At the AM05+U level, SrCuO2 [No. 63] shows a N(E) within ~0.4 eV of EF of 0.178 states/eV per atom.
At the LDA level, Y2Ir2Zn [No. 71] shows a N(E) within ~0.4 eV of EF of 0.526 states/eV per atom.
At the PBEsol level, rutile stannic oxide shows a bulk modulus B of 191 GPa. In experiments on it, the bulk modulus is 205 GPa.
According to PET-OMat-S (machine-learned potential), Au2Al [No. 62] has a formation energy per atom of -0.3 eV per atom. In experiments on Au2Al (γ), the formation enthalpy is -104.7 kJ/mol.
At the r2SCAN level, L12 Pt3Al shows a N(E) within ~0.4 eV of EF of 0.568 states/eV per atom.
At the TASK level, Sr4CaCdN2Bi2 [No. 123] (periodic 1/1 multilayer) shows an electron band mass of 0.20 m₀.
According to HSE06+BSE, Cd2C3 [C2/m] has a median optical excitation energy of 4.751 eV.
At the r2SCAN level, CoGaGe [No. 62] shows an atomic volume of 14 Å^3/atom.